Calculations on the O⁻ + RuOI₂⁺ ion-pair channel of gas-phase RuO₂I₂ under electron impact with PBE0-D3(BJ)//ωB97X-D3(BJ) (remark: not checked against measurements) yield a 0 K thermochemical limit for the reaction of 11.38 eV.
Calculations on ring opening of adsorbed cyclo[C(C)CHCHCHCH] to CHCHCHCHCC* on Mo(110) with RPBE//rev-vdW-DF2 (remark: not checked against measurements) yield an energy change of the surface reaction, each species adsorbed on its own of -0.54 eV.
With harmonic transition-state theory on optB88-vdW//rev-vdW-DF2, we obtain for the reaction Ni(iPr-amd)* + H* → Ni* + HiPr-amd* on Ni/Si-terminated NiSi(111) (HiPr-amd: N,N'-diisopropylacetamidine, iPr-amd: N,N'-diisopropylacetamidinate) (remark: the same calculation in rev-vdW-DF2 missed its lab check on barriers; no saddle was found on the path) a log10 k_fwd (s⁻¹ per site, unit coverages) at 200 °C of -7.5, a log10 k_fwd (s⁻¹ per site, unit coverages) at 300 °C of -3.6, a log10 k_fwd (s⁻¹ per site, unit coverages) at 400 °C of -0.9 and a log10 of the reverse reaction rate per site in s⁻¹ at unit coverages and 300 °C of 1.8.
With r2SCAN meta-GGA, we obtain for the Σ39 (111) twist grain boundary in diamond-cubic Si (remark: not checked against measurements) a grain boundary energy of 0.617 J/m² and an excess volume normalized by grain boundary area of 0.12 Å.
Calculations on the gas-phase dissociative ionization e⁻ + CH2(SiMe3)2 → (CH3)2SiCH2Si(CH3)3⁺ (rearranged) + CH3 + 2 e⁻ (parent molecule: bis(trimethylsilyl)methane) with CCSD(T)//ωB97X-D3(BJ) (remark: not checked against measurements) yield a 0 K thermochemical limit for the reaction of 9.71 eV.
Calculations on CoH(PF₃)₃* → Co(PF₃)₃* + H* on Al/Co-terminated CoAl(110) with harmonic transition-state theory on rev-vdW-DF2 (remark: this method missed its lab check on barriers; the program warned about an electronic state; a reactant or product has no intact minimum) yield a log10 of the reverse reaction rate per site in s⁻¹ at unit coverages and 300 °C of 9.2.
With r2SCAN+rVV10, we obtain for the etch step *Zn + *OH + HCl(g) → *Zn-Cl + H2O(g) (HCl turning OH into H2O; once the site has reacted with 1 HCl) on clean wurtzite ZnO(101̄0) surface (1.34 nm² slab model) a dipole moment change Δμ_z per cell (z pointing out of the surface, after minus before the step, any volatile product removed) of -0.13 e Å.
Calculations on the aqueous conversion of [Ce(C3H3O4)(H2O)7]²⁺ (capped square antiprismatic, doublet, ligand bound by 2 carboxyl O, protonated at carboxyl O) to [Ce(C3H3O4)(H2O)7]²⁺ (square antiprismatic, doublet, ligand bound by 1 carboxyl O, protonated at carboxyl O) (ligand, in any protonation state: malonate) with r2SCAN-D4/SMD//B3LYP-D4 with no outer waters (remark: not checked against measurements; Ce's f orbital was held fixed, which can move it by several kJ/mol) yield a change in standard Gibbs free energy at 25 °C of 2.2 kJ mol⁻¹.
With r2SCAN+SOC, we obtain for CrB-type VB [Cmcm] (remark: not checked against measurements) a ballistic conductance per unit area across the (111) plane of 0.538 ×10¹⁵ S/m² and a direction-averaged specific Sharvin conductance of 0.557 ×10¹⁵ S/m².
With r2SCAN+rVV10 with HSE06 band edges, we obtain for a Mg atom occupying a Mo lattice site in 3R-molybdenum disulfide [R3m, rhombohedral] (remark: a lower state may be missing; such peaks were too low in GaN) a PL peak position for radiative hole capture by the -2 charge state of 0.84 eV.
With B2GP-PLYP-D3(BJ)//ωB97X-D3(BJ), we obtain for the gas-phase dissociative ionization e⁻ + AlH3(thf) → AlH3 + THF⁺ + 2 e⁻ (thf: tetrahydrofuran) (remark: not checked against measurements) a 0 K thermochemical limit for the reaction of 10.39 eV.
With DFT (PBEsol), we obtain for Sb on Pt's site in Pt [Fm-3m] (remark: this method missed its lab check) a formation energy change ΔE_form for a -1.5% hydrostatic change in cell volume of 125 meV, a formation energy change ΔE_form for a +1.5% hydrostatic change in cell volume of -123 meV, a ΔE_f at -2% biaxial strain in the (111) plane of 133 meV, a ΔE_f at +2% biaxial strain in the (111) plane of -122 meV, a formation energy change ΔE_form (uniaxial stress ∥ [100], -1% strain) of 12 meV and a formation energy change ΔE_form (uniaxial stress ∥ [100], +1% strain) of -16 meV.
With HSE06 hybrid DFT, we obtain for N on O's site in amorphous InGaZnO4 (cooled at 270 K/ps) (at an O site originally bonded to Ga at 1.87 Å, Ga at 1.92 Å, In at 2.18 Å, Zn at 2.22 Å) (remark: a learned potential made the glass; not checked against measurements, and a related check on crystals missed; the RPA puts such levels lower in energy; one site in one model; may include the glass's own relaxation) a transition level ε(+1/-1) measured down from the CBM of 0.90 eV.
With r2SCAN+rVV10, we obtain for a Cl atom (in Cl3Si; bonded to Si; one of 2 alike) of reacted Si2Cl6 (split into Cl2Si (on Ir), Cl3Si (on Ir) and Cl (on Ir)) on Ir(111) (clean surface) (surface coverage 0.98 nm⁻²) (remark: other products may be lower) a bond distance R(Cl–Si) of 2.06 Å and a vertical position with respect to the top non-H surface atom prior to adsorption of 3.7 Å.
Calculations on P in an interstitial position in cubic scandium oxide [Ia3̄, cubic] with r2SCAN with HSE06 band edges (remark: a lower state may be missing; an unsure finite-size correction; the host's gap may be too narrow) yield a transition level ε(+5/+3) measured from the VBM of 2.23 eV, a transition level ε(+5/+3) measured down from the CBM of 3.46 eV, a transition level ε(+3/+1) measured from the VBM of 3.41 eV and a transition level ε(+3/+1) measured down from the CBM of 2.28 eV.
Calculations on gaseous SnMeCl2 (name: dichloro(methyl)tin) with ωB97X-D3(BJ) yield a tin–carbon distance of 2.152 Å, a distance from central Sn to ligand Cl of 2.334 Å, a C–Sn–Cl valence angle of 106 ° and a chlorine–tin–chlorine angle of 105 °.
With HSE06-D3//r2SCAN+rVV10, we obtain for HNEtMe adsorbed on amorphous Al2O3 with 7.2 OH per nm² (intact molecule, surface coverage 0.90 nm^-2) (remark: not checked against measurements; one small patch, and a learned potential made the glass; the surface is metastable, as it has a lower form) an adsorption energy (negative if bound) of -1.45 eV.
Calculations on the tetragonal (P42/nmc) phase of HfO₂ doped with Pb on 3.12% of cation sites, with 1.56% of the O sites vacant for charge compensation (stress-free, Hf₃₁PbO₆₃ SQS supercell, one configuration) with r2SCAN meta-GGA (remark: not checked against measurements; the tetragonal cell is distorted, and is tetragonal only on average) yield a shortest lattice parameter of the pseudocubic cell of 5.090 Å, an intermediate pseudocubic lattice parameter of 5.100 Å and a largest of the three pseudocubic cell lengths of 5.173 Å.
Calculations on the conversion of BH₂N(C(CH₃)(NCH(CH₃)₂))(CH(CH₃)₂) adsorbed on Cu(111) into surface-bound BHN(C(CH₃)(NCH(CH₃)₂))(CH(CH₃)₂) and one hydrogen adatom with harmonic transition-state theory on RPBE//rev-vdW-DF2 (remark: the reactant is unbound in this method, so this means little) yield a log10 of the forward rate coefficient in s⁻¹ at 200 °C of 8.3, a log10 of the forward rate coefficient in s⁻¹ at 300 °C of 9.2 and a log10 of the forward rate coefficient in s⁻¹ at 400 °C of 9.8.
With HSE06 hybrid DFT, we obtain for MgIn [P4/mmm, tetragonal] (crystal structure from r2SCAN) a ballistic conductance per unit area across the (001) plane of 0.863 ×10¹⁵ S/m², a ballistic conductance per unit area across the (100) plane of 0.925 ×10¹⁵ S/m², a ballistic conductance per unit area across the (110) plane of 1.01 ×10¹⁵ S/m², a ballistic conductance per unit area across the (101) plane of 0.909 ×10¹⁵ S/m² and a ballistic conductance per unit area across the (111) plane of 0.997 ×10¹⁵ S/m².
With harmonic transition-state theory on rev-vdW-DF2, we obtain for the decomposition of surface-bound SiCl₂ to surface-bound SiCl and chlorine adatom on Ru(0001) (remark: this method missed its lab check on barriers) a log10 of the forward rate coefficient in s⁻¹ at 200 °C of 11.8, a log10 of the forward rate coefficient in s⁻¹ at 300 °C of 11.9, a log10 of the forward rate coefficient in s⁻¹ at 400 °C of 12.0, a log10 of the reverse reaction rate per site in s⁻¹ at unit coverages and 300 °C of 4.9 and a log10 of the fraction of gas-phase collisions with the surface that lead to reaction at 300 °C of 0.0.
With PBE0-D3(BJ)//ωB97X-D3(BJ), we obtain for the gas-phase ion-pair formation e⁻ + AcOMe → CH3OCO⁺ + CH3⁻ + e⁻ (parent molecule: methyl acetate) (remark: not checked against measurements) a 0 K thermochemical limit for the reaction of 11.48 eV.
With rev-vdW-DF2 on r2SCAN+rVV10 geometries, we obtain for one K atom on free-standing monolayer 1H-MoS2 with a vacancy of one Mo and all its six S neighbours (remark: not checked against measurements; the empty opening is metastable) a through-sheet diffusion barrier from where the atom lands of 1.38 eV.
Calculations on an O atom (bonded to 2 Ga and 1 Zn; 1.90 Å from the defect) at interstitial H (charge +1; as a hydroxyl; nearest metals Ga at 2.4 Å, Ga at 2.5 Å, Ga at 2.8 Å, Ga at 2.8 Å and In at 3.2 Å) in In-Ga-Zn oxide (amorphous, 2:3:1 metal atomic ratio) with r2SCAN meta-GGA (remark: such values missed their lab check; a learned potential made the glass) yield a C_Q(¹⁷O) of -3.79 MHz and an electric-field-gradient (EFG) asymmetry η of 0.88.
With transition-state theory on r2SCAN+rVV10, we obtain for one NO molecule in amorphous-phase SiO₂ (diffusion bottleneck of a single cell, in an Si9O9 ring, centered 2.7 Å from the closest atom of the guest-free glass, closest contact d(N–O) = 2.57 Å) (remark: not checked against measurements; a learned potential made the glass; the search can miss sites where the gas takes an electron or reacts; uncertain by an order of magnitude or more; a real film may be far more permeable) a log₁₀ gas permeability in mol·m/(m²·s·Pa), that cell, dilute limit, 25 °C of -13.6, a log₁₀ gas permeability in mol·m/(m²·s·Pa), that cell, dilute limit, 200 °C of -13.9, a log₁₀ gas permeability in mol·m/(m²·s·Pa), that cell, dilute limit, 400 °C of -14.0 and a log₁₀ gas permeability in mol·m/(m²·s·Pa), that cell, dilute limit, 900 °C of -14.0.
Calculations on the 180° domain wall on (010) in polar orthorhombic (Pca21) ZrO2 (with the tetragonal pattern reversed and the polar layers shifted by half a cell, strained across the polar axis by -3% along a and 0% along b) with r2SCAN+rVV10 (remark: not checked against measurements) yield a calculated bandgap energy (of a single domain, on the supercell's k-mesh) of 4.4 eV, a calculated bandgap energy (with the walls, on the supercell's k-mesh) of 4.1 eV, a VBM position relative to the single-domain VBM of 0.06 eV and a ΔE_c relative to a single domain of -0.27 eV.
Calculations on the Ta(NH₂)Cl₃ adsorbate on an ε-TaN(101̄1) slab with N termination with rev-vdW-DF2 (remark: some starts fell apart, so it may be short-lived) yield a net Bader charge of the adsorbate of -0.46 e, a work function change upon adsorption at one adsorbate per 1.12 nm² of 0.30 eV and an ω_max of the adsorbate (harmonic) of 3460 cm^-1.
With harmonic transition-state theory on optB88-vdW//rev-vdW-DF2, we obtain for the reaction CoCp(CO)2* → Co(CO)2* + (Cp)* on Si-terminated CoSi2(111) (remark: the same calculation in rev-vdW-DF2 missed its lab check on barriers; DFT didn't follow the whole path) a log10 of the forward rate coefficient in s⁻¹ at 200 °C of 6.3, a log10 of the forward rate coefficient in s⁻¹ at 300 °C of 7.5, a log10 of the forward rate coefficient in s⁻¹ at 400 °C of 8.4, a log10 of the reverse reaction rate per site in s⁻¹ at unit coverages and 300 °C of 0.5 and a log10 of the fraction of gas-phase collisions with the surface that lead to reaction at 300 °C of -0.2.
With DFT (PBEsol), we obtain for Ti randomly substituted for Al in titanium trialuminide [I4/mmm, tetragonal] (D0_22 phase, defects on 8% of Al sites, or 6.2 per 100 total sites) a typical nearest-neighbour Ti–Ti separation of 2.82 Å, a typical distance d(Ti–Al) to the closest Al atom of 2.70 Å and a typical nearest-neighbour Al–Al separation of 2.72 Å.
Calculations on an O atom (bonded to 1 In and 2 Ga at 1.85 to 2.21 Å) in amorphous In-Ga oxide (In:Ga = 2:1) (defect-free, quenched sample 1) with LAK on r2SCAN geometries (remark: such values missed their lab check; a learned potential made the glass) yield a C_Q(¹⁷O) of 5.19 MHz.
With rev-vdW-DF2, we obtain for the reaction CH3CHCHC* → CH2CHCHC* + H* on Ru/Si-terminated CsCl-type RuSi(110) (remark: not checked against measurements) an energy change of the surface reaction, each species adsorbed on its own of 0.52 eV.
With PBE0-D3(BJ)//ωB97X-D3(BJ), we obtain for the gas-phase dissociative electron attachment e⁻ + AlCl2(SMe) → AlCl2 + SMe⁻ (remark: not checked against measurements) a 0 K thermochemical limit for the reaction of 1.96 eV.